DFT results

Task: estimate the PBE+D3(BJ) result for a Zr_Ti center in β-TiCl3 (16.7% Zr-doped) (remark: doubtful: the k-mesh, or the interpolation on it, may be too coarse).
Answer: spin polarization near EF 34.92 %, total spin magnetic moment of the cell 0.935 Bohr magnetons and maximum site-projected spin moment 0.202 Bohr magnetons

Task: estimate the LDA (VWN) result for half-Heusler NiMnSb (remark: doubtful: the average over energy may be far from the value at the Fermi level itself, and can even change the other way).
Answer: spin polarization near EF 55.23 %

Q: What does LDA give for the L12 MnZn3 (111) surface (8.8 Å thick film) (remark: not the ground state; doubtful)?
A: The spin polarization near EF is -30.46 %.

Task: estimate the WC result for Ti3Cr2N5 in No. 12.
Answer: spin polarization near EF -6.18 % and maximum site-projected spin moment 1.955 Bohr magnetons

Q: What does GGA-PBEsol give for L10 FeNi in P4/mmm (remark: doubtful)?
A: The spin polarization near EF is -39.35 %.

Q: What does GGA-PBE give for FeCoP in Pnma?
A: The spin polarization near EF is -42.21 % and the maximum site-projected spin moment is 1.608 Bohr magnetons.

Task: estimate the GGA-PBEsol result for Fe2Ni in No. 139 (remark: doubtful).
Answer: spin polarization near EF -16.46 %

Task: estimate the GGA-PBE result for the CoFe (010) surface in No. 65 (4.0 Å thick film).
Answer: spin polarization near EF -64.97 % and maximum site-projected spin moment 2.909 Bohr magnetons

Q: What does GGA-PBE give for a N_O center in Sr2RuFeO6 in No. 225 (16.7% N-doped) (remark: not the ground state)?
A: The spin polarization near EF is -13.45 % and the maximum site-projected spin moment is 2.519 Bohr magnetons.

Task: estimate the GGA-PBEsol result for a F_O center (next to 2 Ru) in Ba2HfRuO6 in No. 123 (16.7% F-doped) (remark: not the ground state; doubtful).
Answer: spin polarization near EF -2.17 %, total spin magnetic moment of the cell 0.324 Bohr magnetons and maximum site-projected spin moment 0.245 Bohr magnetons

Task: estimate the GGA-PBE result for the MnVO4 (100) surface in No. 65 (6.4 Å thick film) (remark: doubtful).
Answer: spin polarization near EF 79.99 %

Q: What does LAK give for a Ti_W center in WMn2Sn in No. 225 (25% Ti-doped) (remark: doubtful)?
A: The spin polarization near EF is 10.35 %, the total spin magnetic moment of the cell is 21.83 Bohr magnetons and the maximum site-projected spin moment is 3.680 Bohr magnetons.

Q: What does GGA-PBEsol give for the (110) surface of CrRu2Si in Fm-3m (4.1 Å film) (remark: not the ground state)?
A: The spin polarization near EF is 22.71 % and the maximum site-projected spin moment is 2.028 Bohr magnetons.

Q: What does GGA-PBEsol give for the (111) surface of L12 PtNi3 in Pm-3m (10.6 Å film)?
A: The spin polarization near EF is -71.02 % and the maximum site-projected spin moment is 0.760 Bohr magnetons.

Task: estimate the r²SCAN result for CrMnSb2 in No. 58 (remark: doubtful: the average over energy may be far from the value at the Fermi level itself, and can even change the other way).
Answer: spin polarization near EF 14.72 %

Task: estimate the r²SCAN result for Ni6CuAu5 in No. 25 (remark: doubtful).
Answer: spin polarization near EF -56.58 %

Task: estimate the GGA-PBE result for VW2NbS8 in Pmm2 (remark: doubtful).
Answer: spin polarization near EF -3.69 % and maximum site-projected spin moment 0.233 Bohr magnetons

Task: estimate the LDA result for a Hf_Ta center in TaNbCo4 in No. 216 (1 of 4 replaced) (remark: doubtful: the average over energy may be far from the value at the Fermi level itself, and can even change the other way).
Answer: spin polarization near EF -1.68 %

Q: What does GGA-PBE give for the L12 FeNi3 (111) surface (4.0 Å thick film) (remark: doubtful)?
A: The spin polarization near EF is -67.77 %.

Task: estimate the r2SCAN+rVV10 result for a Vac_Co[0] center in L21 VCo2Al (simulation box of 32 atoms) (remark: doubtful: the average over energy may be far from the value at the Fermi level itself, and can even change the other way).
Answer: spin polarization near EF 73.43 %

Task: estimate the GGA-PBE result for the CoCu (11-20) surface in No. 187 (4.9 Å thick film) (remark: doubtful).
Answer: spin polarization near EF -65.52 %

Task: estimate the GGA-PBEsol result for the BaMn2Sb2 (101) surface in No. 139 (8.4 Å thick film) (remark: not the ground state).
Answer: spin polarization near EF -0.23 % and maximum site-projected spin moment 2.527 Bohr magnetons

Task: estimate the PW91 result for the (110) surface of CoAuCuIn in F-43m (6.4 Å film) (remark: doubtful).
Answer: spin polarization near EF -58.89 % and maximum site-projected spin moment 1.323 Bohr magnetons

Task: estimate the GGA-PBEsol result for CoCuAl in No. 216 (remark: doubtful).
Answer: spin polarization near EF -48.89 %